Crystal, Case, Functional, Remark, Transition level above valence band of In0.5Ga0.5As (+1/0) [eV]
O on As's site near the interface of Al2O3 on As-terminated In0.5Ga0.5As(001), "4.4 Å into the In0.5Ga0.5As from interface 1, the upper As-terminated (001) face of In0.5Ga0.5As against Al2O3, at a site bonded to 2 Ga + 2 In", HISS, one site in one model; a metastable level in HSE06; the same calculation in HSE06 missed its lab check, 0.79